* underdense amorphous InGaZnO4 of density 4.75 g/cm³, O atom (neighbours Ga at 1.85 Å (which has 4 O), In at 2.02 Å (5 O), Zn at 2.07 Å (4 O)), defect-free, quenched sample 7, 1 eV broadening, energy scale calibrated to ZnO's measured peak: r²SCAN with a full core hole (remark: such values missed their lab check; a learned potential made the glass) O K-edge onset energy (σ = 0.25 Mb) 531.22 eV, centroid energy of the O K-edge absorption spectrum between 528 and 548 eV 538.28 eV, photon energy of the 1st of 2 absorption maxima at the oxygen K edge 535.7 eV, O K-edge XAS peak position (peak 2 of 2) 539.4 eV